DFT results

r2SCAN with semicore states gives an In atom (bonded to 6 O at 2.12 to 2.32 Å) in a-InGaZnO4 (quenched sample no. 8, free of defects) (remark: such values missed their lab check, which had only other elements; a learned potential made the glass) a ¹¹⁵In nuclear quadrupole coupling constant (C_Q) of 107 MHz.
LAK on r2SCAN geometries gives an In atom (bonded to 6 O at 2.13 to 2.37 Å) in amorphous indium-zinc oxide (1:1 In:Zn) (quenched sample no. 3, free of defects) (remark: such values missed their lab check, which had only other elements; a learned potential made the glass) a ¹¹⁵In nuclear quadrupole coupling constant (C_Q) of 218 MHz.
r²SCAN predicts that an In atom (bonded to 6 O at 2.03 to 2.36 Å) in amorphous In-Ga oxide (In:Ga = 3:1) (defect-free, quenched sample 3) (remark: such values missed their lab check, which had only other elements; a learned potential made the glass) has a ¹¹⁵In nuclear quadrupole coupling constant (C_Q) of -367 MHz and an EFG tensor asymmetry of 0.05.
r²SCAN predicts that an In atom (bonded to 5 O; 2.78 Å from the defect) at interstitial H (charge +1; as a hydroxyl; nearest metals In at 2.7 Å, In at 2.7 Å, Ga at 2.8 Å, In at 2.8 Å and In at 2.9 Å) in amorphous indium-gallium oxide (1:1 In:Ga) (remark: such values missed their lab check, which had only other elements; a learned potential made the glass; includes a lasting rearrangement of the glass) has a ¹¹⁵In nuclear quadrupole coupling constant (C_Q) of 201 MHz and an EFG tensor asymmetry of 0.51.
LAK on r2SCAN geometries predicts that an In atom (bonded to 6 O; 3.43 Å from the defect) at an O vacancy (charge +2; the missing O was bonded to 3 In; nearest metals In at 2.2 Å, In at 2.2 Å, In at 2.7 Å, In at 3.4 Å and In at 3.6 Å) in amorphous InGaZnO_x (In/Ga/Zn molar ratio 3/1/1) (remark: such values missed their lab check, which had only other elements; a learned potential made the glass; includes a lasting rearrangement of the glass) has a ¹¹⁵In nuclear quadrupole coupling constant (C_Q) of 164 MHz.
HSE06 on r2SCAN geometries predicts that an In atom (bonded to 5 O and 1 H; to 5 O without the defect; 2.02 Å from the defect) at an O vacancy holding two H (charge 0; as two H on metals; the missing O was bonded to 4 In; nearest metals In at 2.1 Å, In at 2.2 Å, In at 2.7 Å, In at 3.0 Å and In at 3.5 Å) in amorphous indium-zinc oxide (2:1 In:Zn) (remark: such values missed their lab check, which had only other elements; a learned potential made the glass; the structure isn't a minimum in HSE06) has a ¹¹⁵In nuclear quadrupole coupling constant (C_Q) of -130 MHz.
r²SCAN gives an In atom (bonded to 6 O at 2.08 to 2.41 Å) in amorphous InGaZnO_x (In/Ga/Zn molar ratio 5/1/3) (quenched sample no. 1, free of defects) (remark: such values missed their lab check, which had only other elements; a learned potential made the glass) a ¹¹⁵In nuclear quadrupole coupling constant (C_Q) of 270 MHz and an EFG tensor asymmetry of 0.47.
HSE06 on r2SCAN geometries gives an In atom (bonded to 6 O at 2.11 to 2.27 Å) in amorphous In-Ga-Zn oxide (In:Ga:Zn = 1:2:1) (defect-free, quenched sample 1) (remark: such values missed their lab check, which had only other elements; a learned potential made the glass; the sign means little, as η is near 1) a ¹¹⁵In nuclear quadrupole coupling constant (C_Q) of 167 MHz.
LAK on r2SCAN geometries predicts that an In atom (bonded to 6 O at 2.10 to 2.38 Å) in amorphous InGaZnO_x (In/Ga/Zn molar ratio 2/1/1) (quenched sample no. 4, free of defects) (remark: such values missed their lab check, which had only other elements; a learned potential made the glass) has a ¹¹⁵In nuclear quadrupole coupling constant (C_Q) of 212 MHz.
HSE06 on r2SCAN geometries predicts that an In atom (bonded to 6 O and 1 H; to 7 O without the defect; 2.03 Å from the defect) at interstitial H (charge -1; as H on metal; nearest metals In at 1.9 Å, In at 2.0 Å, In at 2.8 Å, In at 2.8 Å and In at 3.3 Å) in amorphous In2O3 (remark: such values missed their lab check, which had only other elements; a learned potential made the glass; usually not the lowest form at this charge) has a ¹¹⁵In nuclear quadrupole coupling constant (C_Q) of -135 MHz.
r²SCAN gives an In atom (bonded to 6 O at 2.13 to 2.24 Å) in amorphous InGaZnO_x (In/Ga/Zn molar ratio 5/1/6) (quenched sample no. 2, free of defects) (remark: such values missed their lab check, which had only other elements; a learned potential made the glass) a ¹¹⁵In nuclear quadrupole coupling constant (C_Q) of 80 MHz and an EFG tensor asymmetry of 0.88.
r²SCAN predicts that an In atom (neighbours O at 2.10, 2.16, 2.16, 2.27 and 2.36 Å; H at 1.84 Å; nearest metal Ga at 2.85 Å; 1.84 Å from the defect) at an O vacancy holding two H (charge 0; as two H on metals; the missing O was bonded to 3 In and 1 Zn; nearest metals Zn at 2.1 Å, In at 2.2 Å, In at 2.3 Å, In at 2.5 Å and Zn at 3.1 Å) in amorphous InGaZnO_x (In/Ga/Zn molar ratio 4/2/3) (remark: such values missed their lab check, which had only other elements; a learned potential made the glass) has a ¹¹⁵In nuclear quadrupole coupling constant (C_Q) of -260 MHz and an EFG tensor asymmetry of 0.88.
r²SCAN predicts that an In atom (bonded to 4 O and 1 H; to 5 O without the defect; 1.79 Å from the defect) at an O vacancy holding one H (charge +1; as H on metal; the missing O was bonded to 2 In and 2 Zn; nearest metals In at 1.9 Å, Zn at 1.9 Å, In at 2.4 Å, Zn at 2.4 Å and Zn at 3.7 Å) in amorphous InGaZnO_x (In/Ga/Zn molar ratio 2/1/3) (remark: such values missed their lab check, which had only other elements; a learned potential made the glass) has a ¹¹⁵In nuclear quadrupole coupling constant (C_Q) of -273 MHz and an EFG tensor asymmetry of 0.58.
r²SCAN predicts that an In atom (with a share of the trapped electrons; neighbours O at 2.14, 2.24, 2.37, 2.41 and 2.47 Å; nearest metal In at 2.72 Å; 2.52 Å from the defect) at an O vacancy holding one H (charge -1; as H on metal; the missing O was bonded to 2 In and 2 Ga; nearest metals Ga at 1.9 Å, Ga at 2.4 Å, In at 2.5 Å, In at 2.6 Å and In at 2.7 Å) in amorphous In-Ga oxide (In:Ga = 1:2) (remark: such values missed their lab check, which had only other elements; a learned potential made the glass; metals trap two of the electrons, and in HSE06 such forms are almost never as stable as charge +1) has a ¹¹⁵In nuclear quadrupole coupling constant (C_Q) of -308 MHz and an EFG tensor asymmetry of 0.69.
r²SCAN predicts that an In atom (bonded to 6 O at 2.08 to 2.46 Å) in amorphous InGaZnO_x (In/Ga/Zn molar ratio 3/2/1) (quenched sample no. 1, free of defects) (remark: such values missed their lab check, which had only other elements; a learned potential made the glass) has a ¹¹⁵In nuclear quadrupole coupling constant (C_Q) of 259 MHz and an EFG tensor asymmetry of 0.17.
LAK on r2SCAN geometries predicts that an In atom (bonded to 6 O at 2.11 to 2.35 Å) in amorphous InGaZnO_x (In/Ga/Zn molar ratio 2/1/2) (quenched sample no. 4, free of defects) (remark: such values missed their lab check, which had only other elements; a learned potential made the glass; the sign means little, as η is near 1) has a ¹¹⁵In nuclear quadrupole coupling constant (C_Q) of 73 MHz.